LDA on r2SCAN+rVV10 geometries run on unsupported 6-cation-layer (010) slab cleaved from ferroelectric o-ZrO2 (Pca21), polar axis c, with 2 NH3 taken up on each face per 27 Å² cell (remark: not checked against measurements) finished: E_surf (mean of both faces, relative to the crystal and free NH3 at 0 K) = 0.03 J m⁻², energy with respect to the bulk monoclinic (P21/c) phase and isolated NH3 at 0 K = 47.6 meV per cation
r2SCAN+rVV10 run on free-standing (111) slab of nonpolar orthorhombic (Pbcn) HfO2 with 8 cation layers, indexed on a 4.9 × 5.7 × 5.2 Å cell, bare (remark: not checked against measurements; it may have no barrier to the lower form; only metastable) finished: E_surf (mean of both faces) = 1.71 J m⁻², ΔE vs. bulk monoclinic (P21/c) = 440.8 meV per cation, energy relative to the most stable structure found for this film = 84 meV per cation, magnitude of the vacuum-level step across the film = 0.00 eV
one-shot HSE06 on r2SCAN+rVV10 orbitals and geometries run on substrate-free Hf0.5Zr0.5O2 film 8 cation layers thick, cut parallel to the (110) plane of the monoclinic P21/c crystal, Hf and Zr in alternate planes, with 1 × (3 O replaced by 2 N) on each face per 38 Å² cell (remark: not checked against measurements) finished: E_surf (mean of both faces, relative to the crystal and free NH3 and H2O at 0 K) = 3.32 J m⁻², formation energy relative to bulk monoclinic P21/c and gas-phase NH3 and H2O at 0 K = 990.7 meV per cation, energy of the parent bulk crystal relative to the bulk monoclinic (P21/c) phase = 0.1 meV per cation, ΔE per 3 O → 2 N substitution (vs. bare film, NH3 in, H2O out, negative if favorable) = 4.484 eV, ΔIP vs. bare film (bulk VBM reference, mean of both surfaces) = -0.16 eV